DFT results

| Crystal | System | Theory | Remark | Narrowest H–Si–H angle [°] | Maximum H–Si–H valence angle [°] |
|---|---|---|---|---|---|
| gaseous SiCpH3⁻ | doublet, anion of: (cyclopentadienyl)silane | ωB97X-D3(BJ) | the ion is at best metastable | 101 | 108 |